ωB97M-V//r²SCAN+rVV10 predicts that the etch reaction ZrF4(s) + 4 CH3COOH(g) → Zr(CH3COO)4(g) + 4 HF(g) of solid ZrF4 (space group C2/c) (remark: only r2SCAN+rVV10 has a lab check's verdict) has a net reaction energy per atom removed of 2.95 eV.